crystal, space group, functional, remark, excess enthalpy over a mechanical mixture of F-43m CdTe and F-43m HgTe [meV/atom]
cubic ordered Cd0.25Hg0.75Te, "P-43m, no. 215", DFT (LDA), doubtful: it includes the strain energy of another functional's geometry, 3.154